Computed values

According to DFT (r2SCAN), Ba2Ta6O15(SeO3)2 in C2/m has a main component V_zz of the EFG tensor at Ba of 9.72 ×10²¹ V/m², a η of the EFG at Ba of 0.18, a magnitude of the Ba quadrupole coupling constant of 55.5 MHz, a highest Ba NQR frequency of 27.9 MHz, a main component V_zz of the EFG tensor at Se of -35.4 ×10²¹ V/m² and a η of the EFG at Se of 0.02.
At the DFT (r2SCAN) level, LuOsH5 in Cmcm shows a spin-orbit-corrected cohesive energy E_coh of 3.82 eV/atom.
According to r2SCAN+U, TbNiSO7H3 in Pnma, No. 62 has a net magnetisation without the 4f contribution of 0.00 μB per formula unit.
According to DFT (r2SCAN), KZnP3O9 in R3 has a K 3p PDOS per atom integrated over occupied states of 6.0, an occupied K 3p band centre relative to the VBM of -10.57 eV, a Zn 3d PDOS per atom integrated over occupied states of 10, an occupied Zn 3d band centre relative to the VBM of -2.98 eV, a P 3p PDOS per atom integrated over occupied states of 1.1 and an occupied P 3p band centre relative to the VBM of -5.48 eV.